DFT results

* ZrNbN2 (space group P4/mmm), -3% biaxial strain in the (001) plane: revPBE mean density of states in a window of roughly ±0.2 eV centred on E_F 0.404 states/eV per atom, avg. Fermi velocity v_F 8.720 10⁵ m/s, strain energy per atom 45.81 meV atom⁻¹, mean in-plane stress σ_∥ (positive = tensile) -22.79 GPa
* AlYSc2O6 (space group P4/mmm): PBE mean density of states in a window of roughly ±0.2 eV centred on E_F 0.825 states/eV per atom
* ordered Hg1.5Zn1.5P2 (space group P-43m): PBE formation energy 0.25 eV atom⁻¹
* 2H-tungsten diselenide (space group P63/mmc), biaxially strained by -1% in the (0001) plane: PBE+D3(BJ) a-axis lattice constant 3.245 Å, lattice parameter c 12.82 Å, volumetric mass density 9.709 g/cc, ⟨d_NN⟩ 2.528 Å, smallest first-neighbour distance of selenium 2.528 Å, largest Se–ligand distance in the first coordination shell 2.528 Å [lab value: unstrained WSe2 (hexagonal, P63/mmc): a = 3.29, c = 12.95 Å, density 9.2 g/cm³ (298 K)]
* ordered Ga0.5Al0.5P (space group P-4m2): optB88-vdW single-crystal elastic constant C13 56.88 GPa, single-crystal elastic constant C33 125.3 GPa, single-crystal elastic constant C44 63.50 GPa, Hill-averaged Poisson ratio 0.242, empirically estimated Vickers hardness 7.530 GPa, longitudinal wave velocity of the polycrystalline aggregate 6.819 km/s
* SnSi2O6 (space group C222): SevenNet-l3i5+D3(BJ) (machine-learned potential) formation energy -2.28 eV atom⁻¹
* antifluorite cuprous telluride, P = 9 GPa: LDA mean density of states in a window of roughly ±0.2 eV centred on E_F 0.052 states/eV per atom
* AgCu3Au2Sn2 (space group Amm2): MACE-MPA-0 (machine-learned potential) bulk modulus B 86 GPa